Relaxed structures from a DFT study of an N vacancy near the interface of Al2SiO5 on GaN(0001)

They can include metastable forms and reference structures, such as a clean host or a free molecule. Learned potentials proposed many of the starting structures, and made any amorphous part.

A periodic cell (Al30Ga75H4N74O76Si15, charge +1), relaxed in r2SCAN:
274
Lattice="11.4785 0 0 -0.4415 11.47 0 0.5053 -0.5656 23.5528" pbc="T T T"
N 2.711 4.071 0.002
N 11.204 4.764 0.003
N 1.065 10.065 0.006
N 3.608 0.936 0.07
N 0.502 1.68 0.061
N 8.074 5.584 0.128
N 10.432 7.811 0.056
N 7.318 8.622 0.081
N 9.446 10.873 0.067
N 4.989 6.354 0.214
Ga 8.5 0.707 0.52
Ga 5.407 1.502 0.535
Ga 7.582 3.749 0.588
Ga 5.88 9.823 0.575
Ga 2.849 10.563 0.597
Ga 2.273 2.248 0.674
Ga 10.698 3.001 0.664
Ga 4.502 4.542 0.668
Ga 1.447 5.367 0.686
Ga 9.9 6.03 0.664
Ga 3.589 7.579 0.724
Ga 0.769 8.216 0.696
Ga 9.056 9.072 0.715
Ga -0.251 11.354 0.691
Ga 6.777 6.891 0.767
N 8.509 0.683 2.49
N 5.434 1.453 2.503
N 7.624 3.751 2.542
N 5.878 9.881 2.539
N 2.326 2.221 2.599
N 10.712 2.981 2.599
N 4.527 4.509 2.609
N 1.455 5.292 2.63
N 9.856 6.047 2.605
N 0.604 8.335 2.634
N 9.001 9.101 2.636
N 2.795 10.624 2.561
N -0.293 11.379 2.615
N 6.771 6.825 2.675
N 3.652 7.582 2.663
Ga 6.751 0.188 3.183
Ga 3.67 0.937 3.196
Ga 0.564 1.703 3.24
Ga 8.936 2.465 3.189
Ga 5.862 3.232 3.195
Ga 2.773 4 3.248
Ga 11.166 4.763 3.241
Ga 8.089 5.524 3.235
Ga 4.986 6.296 3.239
Ga 7.21 8.624 3.242
Ga 4.119 9.374 3.235
Ga 9.404 10.9 3.223
Ga 1.904 7.063 3.304
Ga 10.317 7.825 3.261
Ga 1.044 10.119 3.252
N 6.752 0.183 5.14
N 8.952 2.464 5.137
N 5.863 3.235 5.143
N 3.658 0.937 5.154
N 0.569 1.697 5.186
N 2.77 3.991 5.188
N 11.17 4.759 5.179
N 8.081 5.525 5.176
N 4.98 6.295 5.18
N 1.897 7.063 5.231
N 10.3 7.832 5.201
N 7.194 8.608 5.183
N 4.106 9.365 5.181
N 1.023 10.126 5.197
N 9.402 10.893 5.168
Ga 0.128 -0.085 5.834
Ga 8.517 0.689 5.796
Ga 5.421 1.455 5.782
Ga 2.337 2.206 5.821
Ga 10.716 2.973 5.793
Ga 7.63 3.735 5.784
Ga 4.541 4.511 5.798
Ga 1.455 5.271 5.824
Ga 9.85 6.04 5.801
Ga 6.746 6.81 5.793
Ga 3.674 7.579 5.827
Ga 8.962 9.107 5.814
Ga 5.864 9.874 5.819
Ga 2.785 10.63 5.839
Ga 0.584 8.352 5.852
N 8.525 0.685 7.742
N 5.41 1.459 7.725
N 10.722 2.972 7.739
N 7.629 3.732 7.729
N 4.527 4.512 7.741
N 9.856 6.04 7.736
N 6.733 6.803 7.736
N 11.593 -0.096 7.796
N 2.329 2.199 7.783
N 1.455 5.276 7.761
N 3.669 7.573 7.765
N 0.592 8.363 7.799
N 8.957 9.094 7.762
N 5.85 9.867 7.767
N 2.776 10.618 7.798
Ga 6.746 0.196 8.345
Ga 8.075 5.533 8.317
Ga 3.67 0.925 8.41
Ga 0.547 1.694 8.394
Ga 8.961 2.47 8.375
Ga 5.85 3.245 8.358
Ga 2.772 4.002 8.388
Ga 11.17 4.754 8.362
Ga 4.969 6.287 8.402
Ga 1.913 7.061 8.4
Ga 10.3 7.824 8.376
Ga 7.183 8.583 8.379
Ga 9.376 10.866 8.426
Ga 4.092 9.333 8.455
Ga 1.018 10.143 8.479
N 8.087 5.545 10.24
N 6.742 0.218 10.263
N 8.968 2.484 10.333
N 5.84 3.261 10.298
N 2.751 4.001 10.349
N 11.174 4.745 10.307
N 1.915 7.053 10.33
N 10.33 7.806 10.31
N 7.167 8.568 10.32
N 3.671 0.919 10.373
N 0.525 1.686 10.358
N 4.954 6.266 10.352
N 4.083 9.303 10.419
N 9.332 10.848 10.399
N 1.007 10.173 10.488
Ga 5.442 1.461 10.916
Ga 2.311 2.2 10.865
Ga 7.618 3.788 10.851
Ga 1.44 5.294 10.935
Ga 9.844 6.034 10.852
Ga 6.731 6.775 10.885
Ga 0.603 8.326 10.941
Ga 5.869 9.884 10.906
Ga 11.508 -0.076 11.034
Ga 8.468 0.706 10.953
Ga 10.716 2.995 10.969
Ga 4.52 4.508 10.997
Ga 8.937 9.013 11.014
Ga 3.655 7.512 11.12
Ga 2.833 10.612 11.128
H 9.073 8.651 12.491
O 6.003 10.371 12.614
O 2.28 2.038 12.732
O 7.589 3.818 12.701
O 9.773 5.653 12.695
O 6.81 6.385 12.67
O 1.004 8.237 12.749
O 8.388 1.068 12.82
O 5.512 1.791 12.781
O 4.179 4.156 12.837
O 1.139 5.471 12.821
O 11.11 0.337 12.883
O 11.122 3.132 12.879
O 3.573 7.041 12.901
O 3.282 10.647 12.92
Al 7.162 2.244 13.408
Al 0.641 1.74 13.48
Al 3.923 2.232 13.509
Al 11.12 4.812 13.464
Al 8.17 5.436 13.49
Al 2.127 6.635 13.749
Al 9.537 0.157 13.864
O 8.16 10.072 13.997
Si 6.472 10.073 14.086
Si 0.586 8.842 14.189
Al 6.331 7.056 14.263
Si 4.279 4.761 14.37
Si 2.871 10.87 14.442
O 10.524 8.862 14.498
O 1.371 10.207 14.525
O 8.113 7.054 14.582
O 5.922 8.659 14.606
O 3.54 0.993 14.766
O 5.485 5.656 14.837
Al 8.852 8.623 14.835
O 8.647 4.54 14.92
O 4.252 3.227 15.006
O 2.828 5.308 14.981
O 1.184 7.53 15.048
O 0.861 1.612 15.123
O 7.237 2.345 15.085
O 6.536 -0.311 15.185
O 11.119 5.25 15.234
O 9.729 0.709 15.456
O 3.576 10.334 15.871
Si 9.689 4.798 16.044
Al 3.868 2.131 16.409
Al 11.526 6.771 16.352
O 8.601 9.161 16.43
Si 6.76 2.414 16.563
Al 1.123 1.153 16.715
Al 2.385 4.64 16.689
Al 5.226 10.992 16.665
O 5.446 1.418 16.806
Al 9.433 1.109 17.043
O 1.303 3.294 17.011
O 9.911 3.471 16.952
O 9.703 6.167 16.979
O 0.74 10.816 16.985
O 6.476 3.858 17.167
O 1.493 6.098 17.184
O 4.09 7.232 17.228
O 2.798 1.07 17.332
O 11.239 8.213 17.299
O 3.784 3.759 17.439
Al 2.657 10.734 17.418
O 7.809 1.62 17.591
O 6.757 6.762 17.724
Si 8.136 9.628 17.846
O 6.532 10.08 17.78
Al 11.351 3.232 17.914
Al 2.494 7.414 17.915
Si 0.389 9.519 17.919
O 11.138 1.397 17.979
O 2.018 9.126 18.085
O 9.348 -0.366 18.237
Al 8.443 6.747 18.249
O 4.233 10.801 18.239
Si 5.311 7.113 18.27
Al 5.278 3.994 18.42
O 8.462 8.424 18.876
O 4.874 5.662 19.154
O 11.204 10.141 19.229
Al 10.705 0.087 19.309
Al 5.456 10.1 19.27
Al 7.394 1.797 19.416
O 11.162 4.126 19.37
O 8.7 5.37 19.356
O 5.112 8.315 19.367
O 2.452 6.787 19.504
O 9.022 2.607 19.584
O 5.984 2.828 19.562
Si 9.585 4.151 19.81
O 7.12 0.089 19.988
Si 3.499 5.864 20.185
O 3.101 4.389 20.547
O 10.653 0.935 20.917
O 5.38 10.03 21.134
O 2.973 9.064 21.232
O 1.7 -0.376 21.331
O 7.522 2.017 21.369
O 1.353 2.708 21.38
O 9.916 3.859 21.442
O 6.302 4.455 21.44
O 0.336 5.919 21.373
O 9.482 7.284 21.362
O 6.437 7.457 21.428
O 0.333 8.571 21.381
O 8.075 9.855 21.357
O 4.585 2.204 21.544
O 4.125 6.599 21.494
Al 4.606 8.435 21.493
Si 6.784 10.797 21.507
Al 9.325 2.132 21.55
Si 6.086 2.864 21.61
Al 11.723 4.212 21.627
Al 3.12 3.134 21.705
Al 8.022 8.131 21.719
Al 0.824 1.035 21.763
Si 11.014 7.234 21.828
Si 1.571 9.556 21.766
Al 5.741 5.963 21.954
H 4.104 0.411 22.601
H 9.944 10.232 22.601
H 8.593 5.065 22.662
N 7.207 -0.336 23.276
N 9.454 1.931 23.442
N 6.299 2.735 23.484
N 4.636 8.7 23.493

A periodic cell (Al30Ga75H4N74O76Si15, charge -1), relaxed in r2SCAN:
274
Lattice="11.4785 0 0 -0.4415 11.47 0 0.5053 -0.5656 23.5528" pbc="T T T"
N 0.489 1.686 0.041
N 11.207 4.782 0.02
N 4.916 6.276 0.041
N 10.343 7.832 0.023
N 4.065 9.301 0.005
N 1 10.066 0.003
N 9.376 10.866 0.048
N 3.571 0.915 0.101
N 2.744 3.989 0.059
N 8.065 5.565 0.079
N 7.194 8.606 0.075
Ga 8.451 0.721 0.483
Ga 5.372 1.493 0.537
Ga 10.705 3.017 0.647
Ga 7.603 3.736 0.57
Ga 4.537 4.51 0.627
Ga 1.484 5.384 0.6
Ga 9.867 6.033 0.613
Ga 6.655 6.821 0.623
Ga 3.576 7.516 0.608
Ga 5.811 9.836 0.592
Ga 2.774 10.561 0.629
Ga 2.249 2.229 0.696
Ga 0.7 8.206 0.666
Ga 8.948 9.06 0.674
Ga -0.319 11.365 0.659
N 8.469 0.685 2.476
N 5.397 1.44 2.521
N 7.613 3.741 2.541
N 2.294 2.201 2.625
N 10.696 2.978 2.596
N 4.519 4.49 2.598
N 1.443 5.286 2.598
N 9.824 6.044 2.577
N 6.724 6.803 2.594
N 3.625 7.565 2.611
N 0.557 8.33 2.62
N 8.946 9.095 2.61
N 5.836 9.882 2.555
N 2.743 10.618 2.588
N -0.343 11.378 2.598
Ga 6.719 0.185 3.182
Ga 3.639 0.928 3.208
Ga 0.53 1.695 3.238
Ga 8.92 2.462 3.174
Ga 5.846 3.223 3.18
Ga 2.754 3.998 3.215
Ga 11.153 4.771 3.201
Ga 8.051 5.528 3.189
Ga 4.954 6.284 3.196
Ga 10.27 7.82 3.227
Ga 7.158 8.59 3.193
Ga 4.072 9.348 3.207
Ga 0.988 10.112 3.238
Ga 9.355 10.891 3.196
Ga 1.88 7.055 3.255
N 6.725 0.18 5.146
N 8.928 2.458 5.136
N 5.84 3.226 5.144
N 3.63 0.931 5.171
N 0.539 1.69 5.193
N 2.746 3.985 5.177
N 11.145 4.758 5.16
N 8.05 5.522 5.152
N 4.952 6.287 5.158
N 1.867 7.059 5.205
N 10.264 7.829 5.183
N 7.159 8.593 5.157
N 4.071 9.355 5.17
N 0.983 10.123 5.193
N 9.367 10.887 5.155
Ga 11.569 -0.091 5.828
Ga 8.489 0.685 5.792
Ga 5.394 1.451 5.785
Ga 2.309 2.205 5.816
Ga 10.691 2.976 5.782
Ga 7.604 3.734 5.771
Ga 4.515 4.505 5.782
Ga 1.43 5.267 5.8
Ga 9.82 6.035 5.775
Ga 6.714 6.8 5.773
Ga 3.645 7.566 5.803
Ga 0.552 8.342 5.827
Ga 8.924 9.1 5.79
Ga 5.834 9.864 5.794
Ga 2.75 10.62 5.827
N 8.498 0.684 7.746
N 5.381 1.457 7.736
N 10.697 2.973 7.739
N 7.603 3.729 7.728
N 4.504 4.507 7.737
N 9.83 6.035 7.723
N 6.707 6.797 7.727
N 8.928 9.095 7.748
N 11.561 -0.097 7.797
N 2.303 2.199 7.789
N 1.433 5.27 7.75
N 3.646 7.561 7.751
N 0.565 8.358 7.784
N 5.827 9.867 7.751
N 2.745 10.614 7.793
Ga 6.718 0.194 8.349
Ga 8.051 5.531 8.312
Ga 3.64 0.919 8.417
Ga 0.521 1.693 8.396
Ga 8.937 2.47 8.377
Ga 5.824 3.243 8.366
Ga 2.752 4.001 8.393
Ga 11.15 4.756 8.358
Ga 4.946 6.279 8.403
Ga 1.888 7.056 8.385
Ga 10.27 7.822 8.36
Ga 7.155 8.578 8.366
Ga 4.069 9.326 8.427
Ga 9.346 10.865 8.429
Ga 0.987 10.138 8.471
N 8.069 5.544 10.241
N 6.711 0.223 10.274
N 8.946 2.485 10.34
N 5.814 3.258 10.313
N 11.164 4.75 10.31
N 1.893 7.053 10.317
N 10.3 7.81 10.297
N 7.142 8.566 10.306
N 3.638 0.912 10.39
N 0.501 1.688 10.363
N 2.739 4.001 10.363
N 4.938 6.257 10.363
N 4.068 9.298 10.379
N 9.303 10.854 10.41
N 0.975 10.171 10.486
Ga 5.404 1.462 10.947
Ga 2.286 2.203 10.89
Ga 7.595 3.789 10.858
Ga 9.828 6.037 10.852
Ga 6.715 6.777 10.899
Ga 0.575 8.321 10.931
Ga 5.841 9.879 10.899
Ga 8.435 0.712 10.976
Ga 10.697 3.001 10.978
Ga 4.501 4.503 11.04
Ga 1.432 5.3 10.951
Ga 8.906 9.014 11.012
Ga 11.48 -0.07 11.052
Ga 3.635 7.524 11.108
Ga 2.812 10.587 11.119
H 9.024 8.651 12.489
O 6.002 10.339 12.609
O 7.563 3.832 12.705
O 9.79 5.669 12.698
O 6.843 6.422 12.687
O 0.942 8.19 12.733
O 8.339 1.09 12.846
O 5.456 1.807 12.806
O 2.23 2.089 12.753
O 1.183 5.454 12.847
O 11.073 0.367 12.902
O 11.099 3.148 12.883
O 4.173 4.149 12.901
O 3.56 7.086 12.883
O 3.309 10.43 12.881
Al 7.105 2.268 13.435
Al 0.61 1.764 13.514
Al 11.142 4.826 13.474
Al 8.187 5.437 13.504
Al 3.866 2.228 13.61
Al 2.156 6.645 13.787
Al 9.493 0.178 13.897
O 8.126 10.09 14.008
Si 6.44 10.079 14.101
Si 0.542 8.824 14.165
Al 6.366 7.048 14.311
Si 4.295 4.751 14.431
O 1.329 10.207 14.423
Si 2.873 10.784 14.378
O 10.486 8.915 14.461
O 3.454 0.883 14.644
O 8.143 7.053 14.62
O 5.933 8.652 14.638
O 5.576 5.586 14.832
O 8.725 4.488 14.879
Al 8.837 8.652 14.869
O 1.134 7.534 15.05
O 7.077 2.435 15.105
O 4.094 3.246 15.132
O 2.956 5.496 15.052
O 6.461 -0.27 15.152
O 0.764 1.674 15.185
O 11.192 5.212 15.243
O 9.691 0.741 15.48
O 3.55 10.258 15.834
Si 9.76 4.729 16.015
Al 0.096 6.73 16.418
O 8.654 9.293 16.426
Al 1.054 0.767 16.563
Si 6.641 2.46 16.607
Al 5.624 -0.359 16.663
O 5.282 1.522 16.842
Al 3.597 2.396 16.76
O 10.097 3.314 16.789
O 1.789 3.482 16.892
Al 2.803 5.02 16.917
O 9.729 6.082 16.949
O 0.783 10.522 16.867
Al 9.468 1.377 17.024
O 2.673 0.953 17.295
O 6.56 3.896 17.28
O 1.517 6.189 17.305
O 11.154 8.117 17.401
Al 2.66 10.613 17.388
O 7.747 1.612 17.538
O 3.995 6.605 17.511
Al 0.243 3.209 17.625
O 6.808 6.83 17.574
O 3.981 3.875 17.764
Si 8.148 9.722 17.846
O 6.541 10.169 17.758
O 11.319 1.366 17.858
Si 0.403 9.379 17.977
Al 8.473 6.734 18.227
O 2.039 9.004 18.202
O 4.203 10.81 18.206
O 9.361 -0.259 18.272
Al 2.533 7.288 18.321
Si 5.413 6.929 18.365
Al 5.506 4.091 18.67
O 8.452 8.453 18.816
O 11.311 4.091 19.038
O 5 8.309 19.115
Al 5.423 10.054 19.218
O 11.259 10.189 19.191
Al 10.78 0.156 19.253
O 8.863 5.326 19.298
Al 7.514 1.743 19.406
O 9.146 2.563 19.44
O 5.511 5.695 19.454
O 6.144 2.799 19.686
Si 9.815 4.099 19.67
O 2.303 6.491 19.785
O 7.017 0.088 19.98
O 10.761 0.946 20.883
O 3.86 4.513 20.892
Si 2.685 5.707 21.115
O 5.301 9.976 21.086
O 11.379 5.965 21.211
O 2.898 9.07 21.209
O 1.713 -0.367 21.326
O 1.585 2.699 21.314
O 10.208 3.745 21.278
O 7.944 9.837 21.346
O 7.699 1.947 21.363
O 6.181 7.438 21.411
O 9.283 7.442 21.361
O 0.24 8.607 21.375
Al 9.473 2.131 21.529
Al 5.447 5.757 21.472
Si 6.678 10.801 21.486
O 4.744 2.105 21.593
Si 6.243 2.827 21.585
O 6.569 4.409 21.561
Al 4.503 8.426 21.628
Al 0.922 1.094 21.723
Al 0.505 4.388 21.68
Al 7.767 8.125 21.722
Al 3.309 3.099 21.751
O 3.84 6.73 21.78
Si 10.807 7.318 21.788
Si 1.507 9.563 21.763
H 4.076 0.389 22.632
H 8.529 5.008 22.61
H 9.876 10.225 22.58
N 7.141 -0.348 23.271
N 9.488 1.932 23.438
N 6.359 2.679 23.503

A periodic cell (Al30Ga75H4N74O76Si15, charge +3), relaxed in r2SCAN:
274
Lattice="11.4785 0 0 -0.4415 11.47 0 0.5053 -0.5656 23.5528" pbc="T T T"
N 3.631 0.91 0.041
N 0.499 1.707 0.031
N 10.384 7.812 0.029
N 7.3 8.629 0.019
N 8.106 5.569 0.105
N 9.439 10.887 0.056
N 5.073 6.323 0.172
Ga 8.484 0.719 0.518
Ga 5.416 1.514 0.527
Ga 5.93 9.892 0.545
Ga 10.637 2.968 0.641
Ga 7.567 3.746 0.573
Ga 2.868 10.565 0.603
Ga 2.299 2.173 0.655
Ga 4.526 4.525 0.656
Ga 9.908 6.011 0.656
Ga 6.858 6.882 0.737
Ga 8.982 9.106 0.698
Ga -0.29 11.435 0.692
Ga 1.331 4.924 0.755
Ga 4.031 7.704 0.816
Ga 0.402 8.594 0.803
N 8.509 0.686 2.482
N 5.434 1.455 2.492
N 7.624 3.753 2.526
N 5.88 9.884 2.515
N 2.326 2.218 2.577
N 10.71 2.986 2.576
N 4.529 4.512 2.591
N 1.449 5.284 2.59
N 9.86 6.049 2.589
N 6.776 6.832 2.647
N 3.663 7.584 2.638
N 0.596 8.353 2.629
N 8.999 9.105 2.615
N 2.797 10.625 2.554
N -0.295 11.385 2.606
Ga 6.753 0.195 3.189
Ga 3.68 0.945 3.207
Ga 0.561 1.714 3.249
Ga 8.93 2.467 3.194
Ga 5.869 3.228 3.197
Ga 8.084 5.519 3.235
Ga 7.204 8.627 3.247
Ga 9.398 10.906 3.233
Ga 2.797 3.983 3.261
Ga 11.136 4.758 3.265
Ga 5.013 6.271 3.261
Ga 1.907 7.06 3.261
Ga 10.278 7.815 3.287
Ga 4.128 9.408 3.262
Ga 1.057 10.164 3.29
N 6.751 0.184 5.134
N 3.657 0.939 5.15
N 8.954 2.468 5.13
N 5.863 3.238 5.134
N 0.57 1.701 5.18
N 2.77 3.995 5.178
N 11.171 4.762 5.176
N 8.082 5.529 5.165
N 4.982 6.297 5.176
N 1.897 7.064 5.177
N 10.299 7.834 5.199
N 7.194 8.61 5.176
N 4.107 9.367 5.18
N 1.025 10.131 5.203
N 9.403 10.894 5.164
Ga 8.516 0.693 5.805
Ga 5.423 1.458 5.792
Ga 2.336 2.207 5.835
Ga 10.715 2.972 5.808
Ga 7.63 3.737 5.793
Ga 4.544 4.509 5.812
Ga 1.457 5.277 5.828
Ga 9.846 6.04 5.817
Ga 6.751 6.814 5.807
Ga 3.671 7.578 5.831
Ga 8.959 9.114 5.83
Ga 5.869 9.878 5.834
Ga 0.123 -0.079 5.851
Ga 0.587 8.35 5.857
Ga 2.789 10.636 5.86
N 8.526 0.687 7.74
N 5.411 1.462 7.724
N 10.723 2.975 7.739
N 7.63 3.734 7.726
N 4.527 4.514 7.739
N 9.856 6.041 7.736
N 6.733 6.805 7.736
N 11.595 -0.093 7.796
N 2.329 2.203 7.782
N 1.456 5.282 7.752
N 3.665 7.574 7.757
N 0.595 8.362 7.79
N 8.959 9.096 7.762
N 5.852 9.867 7.768
N 2.778 10.62 7.801
Ga 8.075 5.534 8.329
Ga 6.747 0.198 8.355
Ga 3.672 0.929 8.422
Ga 0.547 1.697 8.408
Ga 8.961 2.473 8.386
Ga 5.851 3.247 8.369
Ga 2.771 4.006 8.4
Ga 11.172 4.757 8.373
Ga 4.968 6.29 8.411
Ga 1.913 7.063 8.414
Ga 10.301 7.826 8.387
Ga 7.186 8.584 8.394
Ga 9.376 10.87 8.436
Ga 4.094 9.333 8.466
Ga 1.018 10.143 8.49
N 8.088 5.546 10.244
N 6.743 0.218 10.268
N 8.968 2.486 10.336
N 5.84 3.263 10.301
N 11.176 4.748 10.309
N 1.914 7.056 10.337
N 10.33 7.808 10.314
N 7.172 8.568 10.326
N 3.671 0.921 10.375
N 0.526 1.689 10.361
N 2.751 4.005 10.352
N 4.954 6.269 10.352
N 4.086 9.304 10.421
N 9.336 10.852 10.398
N 1.008 10.173 10.488
Ga 5.443 1.462 10.922
Ga 2.312 2.203 10.873
Ga 7.618 3.79 10.86
Ga 9.844 6.035 10.863
Ga 6.732 6.776 10.895
Ga 5.872 9.884 10.916
Ga 11.511 -0.073 11.042
Ga 8.47 0.706 10.959
Ga 10.716 2.998 10.979
Ga 4.521 4.511 11.007
Ga 1.439 5.296 10.95
Ga 0.601 8.328 10.955
Ga 8.941 9.019 11.021
Ga 3.656 7.514 11.13
Ga 2.834 10.613 11.134
H 9.1 8.692 12.504
O 6.034 10.36 12.622
O 2.284 2.035 12.735
O 7.593 3.813 12.707
O 9.771 5.654 12.7
O 6.803 6.376 12.673
O 8.394 1.056 12.825
O 5.516 1.787 12.783
O 4.179 4.155 12.842
O 1.137 5.476 12.831
O 0.992 8.241 12.761
O 11.119 0.334 12.89
O 11.124 3.135 12.881
O 3.576 7.039 12.907
O 3.286 10.638 12.922
Al 7.168 2.236 13.406
Al 0.643 1.745 13.486
Al 3.927 2.233 13.511
Al 11.117 4.815 13.476
Al 8.169 5.43 13.502
Al 2.133 6.633 13.761
Al 9.545 0.144 13.864
O 8.173 10.057 14.044
Si 6.482 10.064 14.101
Si 0.589 8.844 14.206
Al 6.322 7.054 14.263
Si 4.279 4.759 14.377
Si 2.868 10.871 14.441
O 1.361 10.22 14.531
O 8.103 7.039 14.586
O 5.921 8.657 14.626
O 10.534 8.82 14.555
O 3.545 0.993 14.768
O 8.672 4.529 14.925
O 5.482 5.655 14.851
Al 8.853 8.597 14.866
O 4.262 3.225 15.011
O 2.825 5.301 14.991
O 0.868 1.649 15.133
O 7.25 2.347 15.083
O 1.216 7.545 15.067
O 6.543 -0.308 15.19
O 11.127 5.269 15.246
O 9.754 0.697 15.455
O 3.57 10.334 15.874
Si 9.694 4.83 16.056
Al 11.532 6.793 16.346
Al 3.873 2.126 16.402
O 8.602 9.07 16.489
Si 6.767 2.413 16.555
Al 1.123 1.176 16.72
Al 2.377 4.639 16.694
Al 5.213 10.99 16.651
O 5.453 1.423 16.813
Al 9.429 1.054 17.04
O 9.91 3.55 17.028
O 9.69 6.214 16.968
O 0.726 10.832 17.002
O 1.302 3.29 17.057
O 6.498 3.848 17.193
O 1.484 6.093 17.202
O 4.07 7.246 17.247
O 2.798 1.078 17.333
O 11.262 8.209 17.34
O 3.788 3.763 17.443
Al 2.651 10.746 17.415
O 7.82 1.609 17.58
O 6.736 6.778 17.745
O 6.518 10.056 17.778
Al 11.348 3.238 17.949
Al 2.468 7.426 17.919
Si 0.394 9.532 17.936
Si 8.115 9.602 17.874
O 11.111 1.4 17.989
O 2.023 9.148 18.109
O 9.339 -0.393 18.242
Al 8.433 6.769 18.228
O 4.228 10.817 18.236
Si 5.289 7.123 18.282
Al 5.277 4 18.412
O 8.414 8.421 18.95
O 4.863 5.666 19.176
Al 10.698 0.083 19.3
O 8.701 5.388 19.341
Al 5.446 10.117 19.257
O 11.205 10.143 19.254
Al 7.394 1.781 19.378
O 5.074 8.323 19.398
O 11.171 4.097 19.456
O 2.442 6.816 19.525
O 9.004 2.61 19.588
O 5.992 2.829 19.586
Si 9.549 4.155 19.806
O 7.11 0.083 19.949
Si 3.48 5.875 20.191
O 3.064 4.406 20.559
O 10.641 0.938 20.912
O 5.386 10.046 21.132
O 1.72 -0.353 21.309
O 1.354 2.695 21.342
O 9.489 7.282 21.329
O 2.984 9.069 21.258
O 7.511 1.965 21.361
O 9.869 3.874 21.445
O 6.328 4.442 21.425
O 0.359 5.928 21.392
O 6.438 7.46 21.387
Al 4.63 8.424 21.406
O 0.335 8.588 21.398
O 8.088 9.894 21.355
Al 9.306 2.132 21.526
O 4.577 2.185 21.519
Si 6.081 2.848 21.529
Al 11.707 4.2 21.474
O 4.119 6.591 21.517
Si 6.785 10.826 21.48
Al 8.027 8.153 21.616
Al 0.812 1.04 21.726
Al 3.113 3.104 21.653
Si 1.576 9.582 21.727
Si 11.015 7.24 21.787
Al 5.761 5.955 21.895
H 4.129 0.383 22.572
H 8.63 5.04 22.639
H 9.93 10.256 22.588
N 7.211 -0.322 23.266
N 9.429 1.923 23.422
N 6.297 2.731 23.455
N 3.245 3.446 23.521
N 11.664 4.163 23.485
N 4.668 8.74 23.461
N 1.567 9.575 23.542
